Computed values

GGA-PBE run on AgInSe₂ (P4/mmm) finished: density ρ = 6.874 g/cc, ⟨d_NN⟩ = 2.812 angstrom, unit-cell parameter a = 4.044 angstrom, c-axis lattice parameter = 5.623 angstrom, ⟨d_NN⟩ (In site, 6-fold coordination) = 2.843 angstrom; vs experiment: AgInSe2 (chalcopyrite, I-42d): density = 5.81 g/cm³ (X-ray)